First-principles data

When a (110)-oriented RuCo2GeSi2 surface (P4mm) (4.1 Å thick) is calculated with DFT-r2SCAN, the calculated band gap is 0.00 eV. We ran rev-vdW-DF2 on HfZrTiPtS8 (P2/m) and found that its onset of strong absorption (10 per μm) is 1.067 eV, its reflectance at 589 nm is 45.25 %, its refractive index at 589 nm is 4.159, its extinction coefficient at 589 nm is 1.941, its refractive index at 193 nm is 1.968 and its extinction coefficient at 193 nm is 1.716.